Simulation summary

[r2SCAN+rVV10] clean rutile TiO2(110), C atom (in C2H6Al; bonded to 3 H and Al; C-Al 1.98 Å) of the adsorbed product of the step AlMe3 → AlMe2* + Me*, coverage 0.87 per nm² (remark: the product may have lower forms): shortest C–H bond length = 1.09 Å, length of the longest carbon–hydrogen bond = 1.10 Å, z − z(top heavy atom of the adsorbate-free surface) = 1.7 Å